amorphous SiO<sub>2</sub> surface at a coverage of 4.1 OH per nm², C atom (in a molecule with no bond to the surface; bonded to 3 H and O) of intact adsorbed Hf(MeCp)2Me(OMe), coverage 0.69 per nm² by r²SCAN ΔSCF on r²SCAN+rVV10 geometries (remark: not checked against measurements; one small patch, and a learned potential made the glass; the surface is metastable, as it has a lower form) → core-level C 1s binding-energy shift (relative to C bonded to 3 H and O in gaseous Hf(MeCp)2Me(OMe)) 0.12 eV, initial-state part of the C 1s shift (relative to C bonded to 3 H and O in gaseous Hf(MeCp)2Me(OMe)) 0.71 eV, final-state (screening) part of the C 1s shift (relative to C bonded to 3 H and O in gaseous Hf(MeCp)2Me(OMe)) -0.59 eV
amorphous indium gallium zinc oxide with an atomic ratio of In:Ga:Zn = 3:1:2, Ga atom (neighbours O at 1.84, 1.84, 1.87 and 1.87 Å; nearest metal Zn at 2.86 Å; 3.72 Å from the defect) at interstitial H (charge +1; as a hydroxyl; nearest metals Zn at 2.3 Å, Zn at 2.3 Å, Zn at 2.5 Å, In at 2.6 Å and In at 2.7 Å) by HSE06 on r²SCAN geometries (remark: such values missed their lab check; a learned potential made the glass) → quadrupole coupling C_Q of ⁷¹Ga 11.3 MHz, field-gradient asymmetry η 0.34
O at an interstitial site in amorphous In-Ga-Zn oxide (In:Ga:Zn = 1:3:2 at. ratio), at a site where it rests at charge 0 as a peroxide ion, with O bonded to Zn at 2.06 Å, In at 2.16 Å, Zn at 2.17 Å, and O bonded to Zn at 1.94 Å, Zn at 1.99 Å by HSE06 (remark: a learned potential made the glass; not checked against measurements, and a related check on crystals missed; a single hole may be bound too weakly; one site in one model) → transition level below conduction band (0/-1) 1.09 eV, transition level below conduction band (-1/-2) 1.47 eV, transition level above valence band (0/-1) 1.68 eV, transition level above valence band (-1/-2) 1.30 eV
thermal ALD of Mo3Si on Si-terminated Mo3Si(110) from MoCl4, then SiH2Cl2, doses: 10 Pa for 2 s then 100 Pa for 10 s, with 5 s purges by a mean-field microkinetic model on optB88-vdW//rev-vdW-DF2 (worse than guessing on published processes) (remark: this model missed its lab check; some by-products' volatility is assumed; self-limited growth, off the film's composition) → net Mo growth per cycle (100 °C) 3.1 atoms/nm², net Si growth per cycle (100 °C) 6.3 atoms/nm²
slab of Si(110) whose top-layer atoms are each capped with one F, etch step (*Si)SiF3 → *SiF + SiF2(g) (SiF2 leaving; once the site has reacted with 2 F2), 1.25 nm² cell by r²SCAN+rVV10 (remark: may include the relief of strain in an etched pit) → length of the new Si-F bond in the product 1.62 Å
wurtzite BeO [P63mc], vacancy of O, in its lowest form at each charge by DD-r²SCAN (remark: not checked against measurements) → relaxation volume (charge 0) -1.7 Å³, slope of the formation energy with tensile biaxial strain in the (001) plane (charge 0) 38 meV/%, slope of the formation energy with tensile strain under uniaxial stress along [100] (charge 0) 14 meV/%
cyclo[C(CH<sub>2</sub>CH<sub>3</sub>)CH<sub>2</sub>CHCHCHCH]* on Ru(0001) by optB88-vdW//rev-vdW-DF2 (remark: the same calculation in rev-vdW-DF2 missed its lab check) → formation energy (against CH4(g) and H2(g)) 5.07 eV
gaseous GaCl3(NCMe), name: (acetonitrile)trichlorogallium by binary-encounter-Bethe (BEB) theory on Hartree-Fock orbitals with an ωB97M-V threshold (remark: not checked against measurements) → peak total electron-impact ionization cross section 17.6 Å², electron energy at the peak of the ionization cross section 74 eV
gas-phase dissociation SnCl2(OiPr) → SnCl2 + OiPr by ωB97M-V//ωB97X-D3(BJ) (remark: not checked against measurements) → bond dissociation energy at 0 K 1.38 eV
monoclinic ZrO2 [P21/c], C on O's site, charge +3, at a 3-fold site of O, C1 symmetry, local vibrational mode: the highest of 2 by r2SCAN → share of the mode's kinetic energy (on the defect's C) 0.60, share of the mode's kinetic energy (on an O 1.38 Å from the defect's C) 0.31, share of the mode's kinetic energy (on an O 1.40 Å from the defect's C) 0.07
Al [Fm-3m], cleavage through a sheet of Te on Al sites in the (111) plane, 3.63 Te per nm² or 1 per 4 primitive cells of the plane, neutral cell, cut between atomic planes 2.30 Å apart by RPBE on rescaled r²SCAN geometries (remark: not checked against measurements; the guests' form in the crystal is probably only metastable) → change in the rigid work of separation per Te atom (from the pure crystal's) -0.94 eV, peak traction (in rigid separation, estimated at r2SCAN's peak opening) 6.96 GPa, relative change in the peak traction (from the pure crystal's, estimated at r2SCAN's peak opening) -35.6 %
F impurity at the bcc Mo Σ9 (221)[1-10] symmetric tilt GB, interstitial, 1.12 solute atoms per nm² by r²SCAN + Landauer transport (remark: this method missed its lab check on pure metals' clean boundaries; may not be converged) → specific resistance added to the clean boundary's -0.010 fΩ m², specific resistance 0.884 fΩ m², mean electron reflection probability 51.4 %, Landauer conductance per area 0.5816 ×10¹⁵ S/m²
amorphous In-Ga oxide (In:Ga = 1:5), In atom (bonded to 5 O; 3.73 Å from the defect) at an O vacancy (charge +2; the missing O was bonded to 1 In and 3 Ga; nearest metals In at 2.0 Å, Ga at 2.2 Å, Ga at 2.4 Å, Ga at 2.8 Å and Ga at 3.3 Å) by r2SCAN (remark: such values missed their lab check, which had only other elements; a learned potential made the glass; includes a lasting rearrangement of the glass) → quadrupole coupling C_Q of ¹¹⁵In 141 MHz, field-gradient asymmetry η 0.68
7-atomic-layer Ti-terminated rock-salt TiN(111) interlayer between two C11b-type WSi<sub>2</sub>(110) slabs, listed from the bottom up, matched at 3:7:3 surface cells, strained by up to 1%, each crystal's close-packed rows turned from the last one's by 19° then 19° by r2SCAN (remark: this method missed its lab check; an idealized interface) → work of adhesion (between the TiN and the upper WSi2) 4.55 J/m²
hexagonal wurtzite ZnO, (0001) film at +3% biaxial strain by r²SCAN+rVV10 → mean Bader charge of Zn 1.29 e, mean Bader charge of O -1.29 e
amorphous InGaZnO4 (cooled at 3 K/ps), Zn atom (bonded to 4 O; 3.53 Å from the defect) at interstitial H (charge -1; as a hydroxyl; nearest metals Ga at 2.4 Å, In at 2.5 Å, Zn at 2.6 Å, In at 2.6 Å and Ga at 3.5 Å) by LAK on r²SCAN geometries (remark: such values missed their lab check; a learned potential made the glass; metals trap two of the electrons, and in HSE06 such forms are almost never as stable as charge +1; includes a lasting rearrangement of the glass) → quadrupole coupling C_Q of ⁶⁷Zn -24.8 MHz